Compound  Space group  System  Method  Result
La2YAlTe6  Cmc2_1, orthorhombic  temperature: 900, bands: hse06, carriers: holes, doping: 19  AMSET without the carriers' screening of phonons (r2SCAN's bands fitted to HSE06's, with spin-orbit coupling)  S (AMSET, p = 10¹⁹ cm⁻³, T = 900 K) 462 μV K⁻¹; maximum p-type power factor at 900 K from AMSET 5.1 μW/(cm K²); p-type PF_max (AMSET, best axis, 900 K) 7.3 μW/(cm K²); AMSET p-type PF_best/PF_worst at 900 K and the optimal doping for the best axis 2.6; ZT_max (p-type, T = 900 K, κph assumed) 0.41
CsK2P  P-3m1, trigonal  (0001) surface  r2SCAN+rVV10  valence band maximum below the vacuum level 1.71 eV
CsTaF6  R-3, rhombohedral  (10-10) surface  DFT (r2SCAN)  surface energy γ 0.13 J/m2
KGeNbO5  P-1  -  r2SCAN+rVV10  theoretical E_gap 3.63 eV
As2Te2S  R-3m, rhombohedral  -  r2SCAN+rVV10  ρ_calc 5.66 g/cm3; energy relative to competing phases 31 meV atom⁻¹; cohesive energy of the solid 2.88 eV per atom
DyNi2B2C  I4/mmm, tetragonal  -  Meep, on r2SCAN  193 nm extinction ratio as a wire-grid polarizer 23.7 dB; wire-grid transmittance T at λ = 193 nm 28 %
CaFe2As2  I4/mmm  double counting: fixed, bands: r2scan, kelvin: 600  r2SCAN+DMFT at 600 K with a fixed double counting  relative resistivity variation (assumed scattering rate 1/τ → 0.1/τ) 19 %; paramagnetic DMFT electronic thermal conductivity at 600 K 7.2 W/(m·K)
Cs15RbSn8Br12Cl36  Pmm2, orthorhombic  -  DFT (r2SCAN)  enthalpy of formation -1.71 eV per atom
ZnBeS2  I-42d, tetragonal  -  DFT (r2SCAN)  volume 16.8 Å³ per atom
Sr3W2O9  C2/c, monoclinic  -  DFT (r2SCAN)  volume 12.9 Å³ per atom
LiScO2  Pnma, orthorhombic  temperature: 300, grain: 20  r2SCAN+rVV10  r2SCAN BTE lattice thermal conductivity along c at 300 K 5.38 W/(m·K)
Ga7GeAs3S4  Pm, monoclinic  -  r2SCAN+rVV10  incompressibility 59 GPa